Computed values

compound, space group, method, result
BaTa3O6, R3m, DFT-PBEsol, N(E) within ~0.4 eV of EF 0.351 states/eV per atom
YAl2N3, Cmc21, PET-OMat-S (machine-learned potential), heat of formation -1.48 eV atom⁻¹